Calculated properties

At the rev-vdW-DF2 level, SiICH<sub>3</sub> on Cu(111) (remark: some starts fell apart, so it may be short-lived) shows a d(I_ads–Cu_surf), shortest of 2.73 Å, a largest C-H bond length inside the adsorbate of 1.11 Å, a C-Si bond length of the adsorbed species of 1.89 Å and a Si-I bond length of the adsorbed species of 2.58 Å.